We ran r²SCAN on the recoil ejection of SiF from the surface of 2×1 reconstructed Si0.5Ge0.5(100) surface, each dimer atom bearing one H, with F substituted for H at a density of 1.6 per square nanometre (SiF pushed outward along the surface normal as a whole, 1 Si-Si and 2 Si-Ge bonds to the substrate, Si 1.55 Å under the highest atom, 1.22 nm² surface cell, 0 K) (remark: not checked against measurements) and found that its frozen-atom removal energy (to take neutral SiF far away with every atom frozen) is 6.05 eV.
When the recoil ejection of H from the surface of Ge(110):H (1 H on each outermost Ge) (outermost H atom with 1 H-Ge bond to the surface, recoil along the outward surface normal, 1.36 nm² cell, 0 K) is calculated with RPBE on r2SCAN geometries (remark: the same calculation in r2SCAN missed its lab check on differences between elements' cohesive energies), the frozen-atom removal energy (to take neutral H far away with every atom frozen) is 2.94 eV.
When the recoil ejection of H from the surface of HBr-modified Si(100) (0.8 HBr nm⁻² added to the bare p(2×2) buckled-dimer surface) (H knocked outward at 0° to the surface normal, starting 0.63 Å below the highest atom, 1 H-Si bond to the substrate, 1.18 nm² supercell at 0 K) is calculated with RPBE on r2SCAN geometries (remark: the same calculation in r2SCAN missed its lab check on differences between elements' cohesive energies), the frozen-atom removal energy (to take neutral H far away with every atom frozen) is 3.32 eV.
We ran HSE06 on r2SCAN geometries on the recoil ejection of O from the surface of fluorinated m-ZrO2(-111) slab with F coverage of 18.0 nm⁻² (kick 25° from the outward normal at a random open azimuth to the O atom with 3 O-Zr bonds to the surface, 1.89 Å below the highest atom, 1.33 nm² cell at 0 K) (remark: not checked against measurements) and found that its frozen-atom removal energy (to take neutral O far away with every atom frozen) is 9.22 eV.